According to scalar-relativistic r2SCAN, an isolated pair of neutral P and Ba atoms (lowest electronic state found, spin-unrestricted) has a spin-squared expectation value ⟨S²⟩ at 1.2 Å of 0.75, a spin-squared expectation value ⟨S²⟩ at 1.3 Å of 0.75, a spin-squared expectation value ⟨S²⟩ at 1.4 Å of 0.75, a spin-squared expectation value ⟨S²⟩ at 1.5 Å of 0.75, a spin-squared expectation value ⟨S²⟩ at 1.6 Å of 0.75 and a spin-squared expectation value ⟨S²⟩ at 1.8 Å of 0.75.
According to HSE06 on r2SCAN geometries, an O atom (bonded to 1 In and 3 Zn at 1.94 to 2.14 Å) in low-density amorphous InGaZnO4 (5.24 g/cm³) (pristine structure from quench run 6) (remark: such values missed their lab check; a learned potential made the glass) has an electric quadrupole coupling constant C_Q of the O-17 nucleus of 2.90 MHz.
According to r2SCAN-D4//ωB97X-D3(BJ), the gas-phase dissociative ionization e⁻ + disilazane → SiH3NH + SiH3⁺ + 2 e⁻ (remark: not checked against measurements) has a reaction threshold energy from thermochemistry at 0 K of 12.63 eV.
According to PBE0-D3(BJ) on r2SCAN+rVV10 geometries, the reaction Hf-O + HF → Hf-F + H-O of one molecule with one Hf-O bond in amorphous-phase Hf2Si2O5N2 (local geometry of one site selected for a low transition state: Hf–O 2.02 Å, Hf–O–Hf 104°, 6 O nearest neighbours at the attacked Hf, 2 Hf at the leaving O) (remark: a learned potential made the glass; the molecule falls apart with no barrier; the attacked bond doesn't fully break) has a calculated HOMO–LUMO gap of the product cell at Γ of 5.01 eV.
According to ωB97X-D3(BJ), gaseous Ru(CO)2(PMe3)⁺ (doublet, cation of: dicarbonyl(trimethylphosphine)ruthenium) has a net Hirshfeld charge on the Ru atom of 0.39 e, a lowest net charge of one carbonyl ligand from Hirshfeld population analysis of 0.03 e, a most positive Hirshfeld fragment charge of any coordinated CO of 0.10 e, a Hirshfeld charge on the trimethylphosphine ligand of 0.48 e, a Ru Hirshfeld spin population of 0.98 and a Hirshfeld spin population per carbonyl ligand of 0.00.
At the r2SCAN+rVV10 level, the Ag interstitial (Ag_i) in hexagonal BN shows a Bader charge of the Ag atom in charge state +1 of 0.59 e, a Bader charge of the Ag atom in charge state 0 of 0.12 e and a Bader charge of the Ag atom in charge state -1 of -0.11 e.
At the r2SCAN meta-GGA level, Ni-substituting S at the [001] symmetric tilt Σ5 (210) grain boundary in CsCl-type NiAl (replacing nickel 1.1 Å from the grain-boundary plane, one solute atom for every 0.73 nm²) (remark: not checked against measurements) shows a segregation energy E_seg (zero: solute substituting in bulk NiAl, negative: bound) of -1.07 eV.
At the RPBE//r2SCAN+rVV10 level, the reaction Al(PMe3)* + PMe3(g) → Al(PMe3)2* at a top Al atom (originally bonded to 3 F and 3 O) on fluorine-passivated α-Al2O3(0001) with 10.2 fluorine atoms per nm² (on a reconstructed surface, cell area 1.37 nm²) (remark: not checked against measurements; a state may be metastable; the starting site has a lower form; the surface has many rebuilt forms, and lower ones may exist) shows a ΔE_uptake of the ligand of 0.75 eV.
At the r2SCAN+rVV10//rev-vdW-DF2 level, adsorbed (CH3)3CNH2 on Mo(110) (remark: the same calculation in rev-vdW-DF2 missed its lab check on binding energies) shows a G_ads (harmonic), 10 Pa, 200 °C of -0.21 eV, a G_ads (harmonic), 10 Pa, 300 °C of 0.05 eV and a G_ads (harmonic), 10 Pa, 400 °C of 0.30 eV.
According to r2SCAN meta-GGA, wurtzite GaN with Li on 16.7% of the cation sites and Nb on 16.7% of the cation sites (stress-free, one quasi-random Ga32Li8Nb8N48 cell) (remark: the same calculation in HSE06 missed its lab check) has a calculated electronic band gap (counting any defect levels) of 0.39 eV.
According to HSE06 hybrid DFT, V_N near the interfaces of Si3N4 on polar-terminated Al0.25Ga0.75N (Al0.25Ga0.75N side of interface 2, the N-face (000-1) of Al0.25Ga0.75N facing Si3N4, 3.3 Å in, 1 Al and 3 Ga neighbours) (remark: one site in one model) has a net spin moment, q = +2 of 1 μB, a shortest Ga···Ga separation across the vacancy, charge state +2 of 3.35 Å and a max. Hirshfeld spin per atom (Ga, q = +2) of 0.20 μB.
According to ωB97X-D3(BJ), gaseous MgMe2⁺ (doublet, cation of: dimethylmagnesium) has a net Hirshfeld charge on the Mg atom of 0.80 e, a minimum Hirshfeld partial charge on any one CH3 ligand of 0.04 e, a most positive methyl ligand charge (Hirshfeld) of 0.16 e, a Mg Hirshfeld spin population of 0.00, a lowest methyl ligand spin population (Hirshfeld) of 0.40 and a highest Hirshfeld-integrated spin density on a single methyl ligand of 0.60.
According to RPBE ΔSCF on r2SCAN+rVV10 geometries, a B atom (bonded to 3 Cl, and to 3 Cu of the surface) of intact adsorbed BCl3 on bare Cu(111) (coverage 1.14 per nm²) (remark: not checked against measurements) has a B 1s binding energy shift relative to B bonded to 3 Cl in gas-phase BCl3, with the work function of the adsorbate-free surface added of -3.63 eV.
According to r2SCAN+rVV10 on rescaled rev-vdW-DF2 geometries, H in-diffusion at Si-terminated CoSi2(111) (10.1 at./nm² of adsorbed H (5 per simulation cell), surface-to-subsurface migration of the weakest-bound atom between its most stable sites, final depth up to 2.58 Å, others as surface spectators) (remark: not checked against measurements; the thin clean slab is slightly more stable with its upper planes slid; the saddle leads to a state with another adatom moved) has an overall energy barrier without zero-point correction of 1.91 eV.
At the optB88-vdW//rev-vdW-DF2 level, the reaction AlH(Me-amd)* → AlH* + Me-amd* on Ni(111) (Me-amd: N,N'-dimethylacetamidinate) (remark: this method puts whole depositions too far uphill) shows an energy of reaction with all species adsorbed separately of 0.29 eV.
According to r2SCAN meta-GGA, a Zn atom (bonded to 3 O; 3.36 Å from the defect) at interstitial H (charge +1; as a hydroxyl; nearest metals Zn at 2.3 Å, Zn at 2.4 Å, Zn at 2.5 Å, Zn at 2.7 Å and Zn at 2.7 Å) in amorphous GaZnO_x (Ga/Zn = 1/5) (remark: such values missed their lab check; a learned potential made the glass; includes a lasting rearrangement of the glass) has a ⁶⁷Zn NQCC (C_Q) of 53.0 MHz and an electric field gradient asymmetry parameter of 0.37.
According to HSE06 hybrid DFT, an O vacancy with added N near the interface of amorphous Al2O3 on bixbyite In2O3(001) (0.0 Å into the bixbyite In2O3 from interface 1) (remark: one site in one model; this method missed its lab check) has a 14N isotropic hyperfine interaction at the main spin-bearing atom, charge state +2 of 36.5 MHz.
At the RPA+rSE@PBEsol//r2SCAN+rVV10 level, MeNH2 adsorbed on β-Si3N4(0001) with 6.0 NH2 and 6.0 NH per nm² (intact molecule, surface coverage 0.67 nm^-2) (remark: not checked against measurements) shows an adsorption energy (negative if bound) of -0.31 eV.
At the DD-RSH-CAM level, a substitutional Sn impurity at the Ga site (SnGa) in GaSb (remark: this method missed its lab check) shows a highest stable charge state of 1 e and a lower limit of the stable charge states of 0.00 e.
At the RPBE//rev-vdW-DF2 level, the reaction Al(C2H5)3Cl* + Rh(CO)2* → Al(C2H5)2Cl* + Rh(C2H5)(CO)2* on the Al/Rh-terminated RhAl(110) surface (remark: this method puts whole depositions too far uphill) shows an energy of reaction with all species adsorbed separately of -0.39 eV.
According to GGA-PBEsol, the (10-13)[1-210] symmetric tilt grain boundary in hcp Hf (remark: the same calculation in r2SCAN missed its lab check) has a GB energy of 0.384 J m-2.
At the HSE06 hybrid DFT level, an O vacancy with added NH near the interface of amorphous HfO2 on amorphous In2O3 (1.0 Å into the amorphous HfO2 from interface 1) (remark: one site in one model; not checked against measurements) shows a NH-radical binding energy (bound if >0), q = 0 before and after binding of 5.26 eV.
At the scalar-relativistic PBE0 level, the Cr + Rh system (two neutral atoms in free space) (lowest electronic state obtained, classical binary collision, repulsive part of the potential only, energy in the centre-of-mass frame) (remark: not checked against measurements) shows a diffusion cross section at 100 eV of 3.65 Å², a diffusion cross section at 300 eV of 2.37 Å², a diffusion cross section at 1000 eV of 1.36 Å² and a diffusion cross section at 3000 eV of 0.716 Å².
At the HSE06 on r2SCAN geometries level, an O atom (of a hydroxyl; neighbours In at 2.09 Å (which has 5 O), In at 2.19 Å (6 O); H at 0.985 Å; 0.98 Å from the defect) at interstitial H (charge +1; as a hydroxyl; nearest metals In at 2.5 Å, In at 2.7 Å, In at 2.7 Å, In at 2.9 Å and Ga at 2.9 Å) in amorphous InGaZnO_x (In/Ga/Zn molar ratio 3/2/1) (remark: such values missed their lab check; a learned potential made the glass; the sign means little, as η is near 1) shows an electric quadrupole coupling constant C_Q of the O-17 nucleus of 5.45 MHz and an electric field gradient asymmetry parameter of 0.79.